At the DFT (r2SCAN) level, F trapped at a vacancy of Ti in RuTi (Pm-3m) (F next to 1 Ru and 4 Ti, one Ru atom moved from its own site to a site of Ti) (remark: not checked against measurements) shows an E_b of interstitial F to the vacancy (no ZPE, E_b > 0 for attraction) of 2.25 eV and a vacancy trapping energy of interstitial fluorine with zero-point correction (positive when trapping is favorable) of 2.25 eV.